First-principles data

| compound | symmetry | functional | E_form [eV atom⁻¹] | experiment |
|---|---|---|---|---|
| scandium niobium germanide Sc₂Nb₃Ge₃ | Amm2 | r²SCAN | -0.70 | - |
| lanthanum gallium germanide LaGaGe | P3m1 | r²SCAN | -0.86 | - |
| CuMg6ZnO8 | P4/mmm | r²SCAN | -2.50 | - |
| Rb5SbO4F2 | Amm2 | r²SCAN | -2.07 | - |
| rubidium strontium uranium selenide Rb₃Sr₂USe₆ | C2/m | r2SCAN+rVV10 | -1.81 | - |
| intermetallic Pd₉Ag₂Au | P4/mmm | r²SCAN | -0.04 | - |
| intermetallic La₂Ni₁₆Al | R3m | r²SCAN | -0.20 | - |
| BaRhSn4 | Cmcm | r²SCAN | -0.51 | - |
| K3TlFe2Cl9 | Cm | r2SCAN+U+rVV10 | -1.55 | - |
| Mg3Ru | Pmmn | r²SCAN | 0.00 | - |
| intermetallic Co₂Pd₈Pt | C2/m | r²SCAN | -0.02 | - |
| Ca7Ni4Si13 | P4/m | r²SCAN | -0.46 | - |
| W5Si3 | I4/mcm | r²SCAN | -0.16 | formation enthalpy -170 kJ/mol |
| erbium rhodium germanide ErRhGe | Pnma | r²SCAN | -1.08 | - |
| lithium thallium neptunium oxide LiTl₂Np₃O₁₂ | R3̄m | r²SCAN | -2.32 | - |
| intermetallic Y₆Fe₉Al₅ | I4/mcm | r²SCAN | -0.23 | - |
| intermetallic LuRuGa₂ | P2₁/m | r²SCAN | -0.60 | - |
| intermetallic BaAg₃Zn₂ | Cmcm | r²SCAN | -0.23 | - |
| gallium titanium fluoride GaTiF₆ | P1̄ | r2SCAN+U | -3.30 | - |
| SrAg2F4 | C2/m | r²SCAN | -2.35 | - |
| intermetallic ZnIn₈Bi₂ | Immm | r²SCAN | 0.04 | - |
| Cs₂Sn(PO₄)₂ | P3̄ | r²SCAN | -2.34 | - |
| CaAgCu2F8 | I-4 | r2SCAN+U | -2.24 | - |
| Rb₂RuI₂Cl₄ | C2/m | r2SCAN+rVV10 | -1.31 | - |